Simulation summary

r²SCAN predicts that the (101) facet of NiGdSb2 (No. 129) (top layer Sb, then NiSb) has an outer atoms move out from slab middle (Sb) of 0.16 Å. r²SCAN predicts that the (101) facet of Ta2S (No. 57) (top layer S (out of TaS2), then Ta, Ta, a half-occupied layer of Ta2S2, Ta, TaS2, Ta, Ta, TaS (out of TaS2) and Ta) has an outer atoms move out from slab middle (S) of 0.07 Å. r²SCAN+rVV10 gives the (201) surface of BaTe3 (P-421m) (ending in half a plane of Ba over 3 Te) an outer atoms move out from slab middle (Ba) of -0.31 Å. r²SCAN+U predicts that the (11-20) facet of grattarolaite (Fe3O7P) (top layer a half-occupied layer of FeO, then a half-occupied layer of FeO and O) has an outer atoms move out from slab middle (Fe) of -0.77 Å and an outer atoms move out from slab middle (O) of 0.05 Å. r²SCAN predicts that the (011) facet of SrGeO3 (No. 2) (top layer Sr (out of SrO2), then O, 2 O (out of GeO3), O, SrGe, GeO (out of GeO3), O, Sr, 2 O (out of SrO2) and Ge2O2) has an outer atoms move out from slab middle (Sr) of -0.32 Å. r²SCAN+rVV10 predicts that the (100) surface of BiPdTe (P213) (ending in BiTe over 2 Pd) has an outer atoms move out from slab middle (Te) of 0.00 Å and an outer atoms move out from slab middle (Bi) of -0.06 Å. r²SCAN+rVV10 gives the (130) facet of AuLaBaTe2S (No. 63) (top layer Au, then S) an outer atoms move out from slab middle (Au) of -0.74 Å. r²SCAN gives the (110) surface of CaGa (Cmcm) (ending in Ca over Ga) an outer atoms move out from slab middle (Ca) of -0.07 Å. r²SCAN gives the (001) surface of HfTi2Mn (Immm) (ending in Ti over HfMn) an outer atoms move out from slab middle (Ti) of -0.24 Å. r²SCAN gives the (101) facet of AlHf2 (No. 140) (top layer Hf, then Al) an outer atoms move out from slab middle (Hf) of -0.22 Å. r²SCAN predicts that the (001) facet of SrBi6O20P4 (No. 2) (top layer Bi, then O) has an outer atoms move out from slab middle (Bi) of -0.31 Å. r²SCAN gives the (010) facet of NbInCa2O6 (No. 14) (top layer O, then O and Ca) an outer atoms move out from slab middle (O) of -0.26 Å.